Calculated properties

When GeNb₆Sb (111) (#200) is calculated with r2SCAN meta-GGA, the vacuum work function is 3.75 eV. We ran r2SCAN meta-GGA on ScHf2Sb (Cmcm) and found that its atomic volume is 23.0 Å³ per atom.